Sc5Sb [P-62m] | r2SCAN | magnetisation 0.086 T | spin polarisation at Fermi level 6 %
C32H24N2O14Rh2 [P-1] | r2SCAN+rVV10 | magnetisation 0.088 T
K2CdU2Se6 [C2/m] | r2SCAN+rVV10 | magnetisation 0.14 T | spin polarisation at Fermi level 100 %
MoFeNi14 [P4/mmm] | r2SCAN | magnetisation 0.73 T | spin polarisation at Fermi level -75 %
Ni8Pt3Ga [Cm] | r2SCAN | magnetisation 0.51 T | spin polarisation at Fermi level -61 %
Cu3Mn3O8 [P4_332] | r2SCAN+U | magnetisation 0.65 T
Li3Mn2TiSe6 [C2/m] | r2SCAN | magnetisation 0.45 T | spin polarisation at Fermi level 100 %
FeRuRhSi [F-43m] | r2SCAN | magnetisation 1.05 T | spin polarisation at Fermi level -54 %